First-principles data

tetragonal HfNi₄ [I4/m, No. 87] by PBEsol → elastic modulus C33 246.9 GPa, elastic modulus C44 92.94 GPa, polycrystalline Poisson's ratio ν (Hill average) 0.368, vL (polycrystal) 4.953 km s⁻¹, isotropic aggregate VS 2.265 km s⁻¹, Debye temperature ΘD from the average sound velocity 330.6 K
tetragonal AlFeGe [P4₂/mmc, No. 131] by HSE12 → elastic modulus C33 400.1 GPa, elastic modulus C44 64.84 GPa, polycrystalline Poisson's ratio ν (Hill average) 0.271
tetragonal GeLaZn [I-4m2, No. 119] by r²SCAN → elastic modulus C33 168.0 GPa, elastic modulus C44 55.98 GPa, polycrystalline Poisson's ratio ν (Hill average) 0.204, vL (polycrystal) 4.722 km s⁻¹, isotropic aggregate VS 2.879 km s⁻¹, Debye temperature ΘD from the average sound velocity 332.4 K
tetragonal Nb₆RhW [I4/mmm, No. 139] by PBEsol → elastic modulus C33 332.3 GPa, elastic modulus C44 75.51 GPa, polycrystalline Poisson's ratio ν (Hill average) 0.338, vL (polycrystal) 5.514 km s⁻¹, isotropic aggregate VS 2.729 km s⁻¹, Debye temperature ΘD from the average sound velocity 356.4 K
hexagonal NaSe [P6₃/mmc, No. 194] by r²SCAN → elastic modulus C33 48.78 GPa, elastic modulus C44 12.38 GPa, polycrystalline Poisson's ratio ν (Hill average) 0.266, vL (polycrystal) 3.621 km s⁻¹, isotropic aggregate VS 2.046 km s⁻¹, Debye temperature ΘD from the average sound velocity 231.1 K
tetragonal Bi₂CaPd₄ [P4₂/mnm, No. 136] by PBEsol → elastic modulus C33 165.1 GPa, elastic modulus C44 32.93 GPa, polycrystalline Poisson's ratio ν (Hill average) 0.393
MgYCu [P-62m] by PBEsol → elastic modulus C33 78.23 GPa, elastic modulus C44 38.29 GPa, polycrystalline Poisson's ratio ν (Hill average) 0.340, vL (polycrystal) 4.504 km s⁻¹, isotropic aggregate VS 2.217 km s⁻¹, Debye temperature ΘD from the average sound velocity 270.2 K
AlMgZnSbO6 [R3] by PBEsol → elastic modulus C33 297.2 GPa, elastic modulus C44 89.54 GPa, maximum zone-centre vibrational frequency of the computational cell 715.2 cm⁻¹, formation energy referenced to the R3 phases of AlZn₂SbO₆ and AlMg₂SbO₆ 2.872 meV/atom, polycrystalline Poisson's ratio ν (Hill average) 0.284, vL (polycrystal) 7.681 km s⁻¹
tetragonal Ir₅Pt [P4/mmm, No. 123] by PBEsol → elastic modulus C33 571.9 GPa, elastic modulus C44 221.5 GPa, polycrystalline Poisson's ratio ν (Hill average) 0.269, vL (polycrystal) 5.305 km s⁻¹, isotropic aggregate VS 2.980 km s⁻¹, Debye temperature ΘD from the average sound velocity 407.6 K
Ba2SrIn [P4/mmm] by HSE06 → elastic modulus C33 16.68 GPa, elastic modulus C44 11.50 GPa, polycrystalline Poisson's ratio ν (Hill average) 0.225
trigonal CHf₂ [P-3m1, No. 164] by r²SCAN → elastic modulus C33 292.6 GPa, elastic modulus C44 28.46 GPa, polycrystalline Poisson's ratio ν (Hill average) 0.306, vL (polycrystal) 4.363 km s⁻¹, isotropic aggregate VS 2.307 km s⁻¹, Debye temperature ΘD from the average sound velocity 301.9 K
tetragonal Ni₅Sc₄Zn [P4/mmm, No. 123] by PBEsol → elastic modulus C33 199.7 GPa, elastic modulus C44 56.45 GPa, polycrystalline Poisson's ratio ν (Hill average) 0.320, vL (polycrystal) 5.601 km s⁻¹, isotropic aggregate VS 2.884 km s⁻¹, Debye temperature ΘD from the average sound velocity 394.7 K
tetragonal Hf₃Zn₂ [P4/mmm, No. 123] by PBEsol → elastic modulus C33 140.5 GPa, elastic modulus C44 90.03 GPa, polycrystalline Poisson's ratio ν (Hill average) 0.317, vL (polycrystal) 3.965 km s⁻¹, isotropic aggregate VS 2.051 km s⁻¹, Debye temperature ΘD from the average sound velocity 259.8 K
rhombohedral Se₃Ti₂ [R-3c, No. 167] by PBEsol → elastic modulus C33 154.4 GPa, elastic modulus C44 69.56 GPa, polycrystalline Poisson's ratio ν (Hill average) 0.263, vL (polycrystal) 5.276 km s⁻¹, isotropic aggregate VS 2.993 km s⁻¹, Debye temperature ΘD from the average sound velocity 366.4 K
rhombohedral Ca₃N₈Nb₃Ta [R-3m, No. 166] by HSE06 → elastic modulus C33 337.2 GPa, elastic modulus C44 109.6 GPa, polycrystalline Poisson's ratio ν (Hill average) 0.207
tetragonal AgMgSn₂Sr [I-4m2, No. 119] by PBEsol → elastic modulus C33 96.22 GPa, elastic modulus C44 25.77 GPa, polycrystalline Poisson's ratio ν (Hill average) 0.286, vL (polycrystal) 3.760 km s⁻¹, isotropic aggregate VS 2.059 km s⁻¹, Debye temperature ΘD from the average sound velocity 231.5 K
trigonal BIn₅N₃P₃ [P3m1, No. 156] by PBEsol → elastic modulus C33 217.5 GPa, elastic modulus C44 30.01 GPa, polycrystalline Poisson's ratio ν (Hill average) 0.333
tetragonal Mn₈Si [I4/mmm, No. 139] by PBEsol → elastic modulus C33 368.7 GPa, elastic modulus C44 191.8 GPa, polycrystalline Poisson's ratio ν (Hill average) 0.337, vL (polycrystal) 7.223 km s⁻¹, isotropic aggregate VS 3.580 km s⁻¹, Debye temperature ΘD from the average sound velocity 546.6 K
tetragonal RhV₇ [I4/mmm, No. 139] by PBEsol → elastic modulus C33 357.6 GPa, elastic modulus C44 62.40 GPa, polycrystalline Poisson's ratio ν (Hill average) 0.341, vL (polycrystal) 6.587 km s⁻¹, isotropic aggregate VS 3.236 km s⁻¹, Debye temperature ΘD from the average sound velocity 461.4 K
tetragonal AuPd₂Zn [P4/mmm, No. 123] by PBEsol → elastic modulus C33 192.0 GPa, elastic modulus C44 89.44 GPa, polycrystalline Poisson's ratio ν (Hill average) 0.401, vL (polycrystal) 4.099 km s⁻¹, isotropic aggregate VS 1.666 km s⁻¹, Debye temperature ΘD from the average sound velocity 228.3 K
hexagonal Al₂Ni₄ScZr [P-6m2, No. 187] by PBEsol → elastic modulus C33 205.9 GPa, elastic modulus C44 52.39 GPa, polycrystalline Poisson's ratio ν (Hill average) 0.333
rhombohedral Ir₃Ta [R-3m, No. 166] by PBEsol → elastic modulus C33 711.2 GPa, elastic modulus C44 187.6 GPa, polycrystalline Poisson's ratio ν (Hill average) 0.249, vL (polycrystal) 5.465 km s⁻¹, isotropic aggregate VS 3.160 km s⁻¹, Debye temperature ΘD from the average sound velocity 426.8 K
tetragonal Al₄Ta₂Zr [I4/mmm, No. 139] by PBEsol → elastic modulus C33 273.6 GPa, elastic modulus C44 93.37 GPa, polycrystalline Poisson's ratio ν (Hill average) 0.226, vL (polycrystal) 5.917 km s⁻¹, isotropic aggregate VS 3.522 km s⁻¹, Debye temperature ΘD from the average sound velocity 449.6 K
hexagonal Ge₆HfNi₆ [P6/mmm, No. 191] by PBEsol → elastic modulus C33 383.5 GPa, elastic modulus C44 65.41 GPa, polycrystalline Poisson's ratio ν (Hill average) 0.316, vL (polycrystal) 5.321 km s⁻¹, isotropic aggregate VS 2.759 km s⁻¹, Debye temperature ΘD from the average sound velocity 390.4 K